{"formula": "CaMgP2O7", "sg": "P-1", "case": "Li on Ca's site", "xc": "DFT-HSE06", "remark": "further charges may be stable", "acceptor ionization energy (0/-1) [eV]": 0.78, "E_c − ε(0/-1) [eV]": 6.44}
{"formula": "trigonal Nb₃SBr₇", "sg": "P3m1, trigonal", "case": "vacancy on the Br sublattice (VBr), 3d site at (0.5, 0.5, 0.23)", "xc": "r²SCAN+rVV10 with HSE06 band edges", "remark": "further charges may be stable", "ε(+1/-1) − E_v [eV]": 1.34, "E_c − ε(+1/-1) [eV]": 0.27}
{"formula": "monoclinic ordered CdSnAs₀.₅P₁.₅", "sg": "C2, monoclinic", "case": "C substituting for P (CP), Wyckoff 2b, (x, y, z) = (0, 0.75, 0.5)", "xc": "DD-RSH-CAM", "acceptor ionization energy (0/-1) [eV]": 0.02, "E_c − ε(0/-1) [eV]": 0.98}
{"formula": "monoclinic ZrO₂", "case": "Mg substituting for Zr paired with Ge substituting for Zr (MgZr–GeZr)", "xc": "DFT-HSE06", "ε(-2/-4) − E_v [eV]": 4.01, "E_c − ε(-2/-4) [eV]": 1.20}